Simulation summary

BEEF-vdW run on MoAlB4 [Immm] finished: electronic DOS in a window of about ±0.2 eV centered on the Fermi energy = 0.312 states/eV per atom